DFT results

Q: What does PBEsol give for a 40 µm thick, 1×10¹⁶ cm⁻³ doped wurtzite GaN drift region?
A: The energy of formation from the binary constituents is 0.0 meV/atom.

Q: What does r²SCAN give for CaHPO₄ in Cmc2₁, #36?
A: The calculated smallest direct gap is 6.17 eV.

Task: estimate the r2SCAN+rVV10 result for the (010) surface of Be2GaAsTe2 in Imm2.
Answer: ionization potential 5.21 eV

Q: What does r²SCAN give for RhGeAs in P21/c?
A: The cell volume per atom is 16.9 Å³ per atom.

Task: estimate the VASP (PBEsol with hybrid band edges) result for Cd-doped (10^17.6 cm⁻³) InSe alloyed with 20% GaSe and grown at 650 °C with an anion share of 0.78.
Answer: solid solubility as log10(atoms/cm³) 18.16 and thermodynamic supersaturation -0.188 eV

Task: estimate the r²SCAN result for Na₂Al₂O₇B₂ in P3̄1c, #163.
Answer: calculated smallest direct gap 5.06 eV

Task: estimate the VASP (PBEsol) result for SnS with 50% SnSe, doped with 10^19.04 cm⁻³ Tl, grown at 300 °C with anion share 1.
Answer: log10 of the hole concentration in cm⁻³ 19.34, thermal ionisation energy of the acceptor 0.00130 eV and thermodynamic supersaturation -0.403 eV

Q: What does r²SCAN give for Al₂YGdO₆ in Pmn2₁, #31 (remark: the magnetic order is undecided)?
A: The largest site-resolved magnetic moment is 6.86 μB, the magnetic polarization J is 0.79 T and the ferromagnetic stabilization energy relative to the lowest competing magnetic order is 0.0 meV per magnetic atom.

Task: estimate the r2SCAN+rVV10 result for the (100) Pt₃ThCa surface in Cmmm, #65.
Answer: E_surf 0.97 J/m²

Q: What does r²SCAN give for AcRh3B in Pm-3m (remark: the magnetic order is undecided)?
A: The largest site-resolved magnetic moment is 0.22 μB, the magnetic polarization J is 0.09 T, the abs(P(EF)) is 50 % and the ferromagnetic stabilization energy relative to the lowest competing magnetic order is 3 meV per magnetic atom.

Q: What does HSE06 give for TaAgTl₂Te₄ in I4̄2m, #121?
A: The calculated smallest direct gap is 1.20 eV.

Q: What does r²SCAN give for hexagonal GaInO₃?
A: The electron effective mass for density of states calculations is 0.22 m_e, the minimum directional electron effective mass is 0.22 m_e, the largest principal value of the conduction-band effective mass tensor is 0.23 m_e, the energy separation to the next conduction band at the CBM is 2.36 eV, the hole DOS mass is 7.81 m_e and the hole effective mass in the lightest direction is 1.52 m_e.

Q: What does r2SCAN+rVV10 give for BaGeH in Cmcm, #63?
A: The total magnetic moment per atom is 0.00 μ_B/atom.

Q: What does VASP (PBEsol) give for MoS2, doped with 10^20.32 cm⁻³ Nb, grown at 1100 °C with anion share 0.85 (remark: an upper limit)?
A: The log₁₀(compensating charge density/cm⁻³) is 12.

Q: What does PBE give for In₃Pt₂ in P3̄m1, #164?
A: The total magnetic moment per atom is 0.00 μ_B/atom.

Q: What does HSE06 give for HfPbF₈ in Cmmm, #65?
A: The calculated band gap is 4.39 eV.

Q: What does LDA give for MgPd2Ga2Sn in R3m?
A: The cell volume per atom is 18.3 Å³ per atom.

Q: What does PBE give for Ba3Mo4Ru2P6 in I4/mmm?
A: The theoretical density is 6.31 g/cm^3, the energy relative to competing phases is 36 meV/atom, the E_coh is 5.12 eV atom⁻¹ and the D(EF) is 0.52 per eV per atom.

Task: estimate the r2SCAN+rVV10 result for CuGeI₃ in P2₁/m, #11.
Answer: total magnetic moment per atom 0.00 μ_B/atom

Task: estimate the r²SCAN result for Tl2SiF6 in Fm-3m.
Answer: cell volume per atom 16.7 Å³ per atom

Task: estimate the r²SCAN result for ThTe in Fm3̄m, #225.
Answer: total magnetic moment per atom 0.00 μ_B/atom

Q: What does r²SCAN give for In₂Rh in Fddd, #70?
A: The theoretical density is 9.30 g/cm^3, the energy relative to competing phases is 16 meV/atom, the E_coh is 3.83 eV atom⁻¹ and the D(EF) is 0.48 per eV per atom.

Q: What does HSE06 give for InBaGeH in P3m1, #156?
A: The calculated smallest direct gap is 0.86 eV.

Q: What does r²SCAN give for Ti₂CeSi in Cmcm, #63?
A: The cell volume per atom is 20.9 Å³ per atom.

Task: estimate the r²SCAN result for HfPbO₃ in R3c, #161.
Answer: energy gain upon hole self-trapping 0.25 eV and STH level depth 1.01 eV

Q: What does r²SCAN give for Heusler AlHfNi₂?
A: The total magnetic moment per atom is 0.00 μ_B/atom.

Q: What does r2SCAN, with faces that a learned potential relaxed and DFT didn't give for GaZnGd in P6̄m2, #187 (face: (0 0 1))?
A: The 5 nm particle formation energy from slabs optimized with a machine learning potential rather than DFT is -0.387 eV atom⁻¹.

Task: estimate the r2SCAN+rVV10 result for ScNa₂Br₄F in I4/m, #87.
Answer: enthalpy of formation -2.23 eV atom⁻¹

Task: estimate the r2SCAN+rVV10 result for the (110) NiTiAs surface in F4̄3m, #216 (non-spin-polarized).
Answer: work function 4.46 eV

Q: What does r2SCAN+rVV10 give for Na2TiCl6 in P-31m?
A: The conduction-band effective mass is 7.08 m_e.

Q: What does r²SCAN give for SiC: 4H-SiC with 3 O added, structure 8d37e5?
A: The energy relative to the starting structure is -1.24 eV.

Task: estimate the r²SCAN result for zircon-type VLaO₄.
Answer: theoretical density 4.62 g/cm^3 and E_coh 6.61 eV atom⁻¹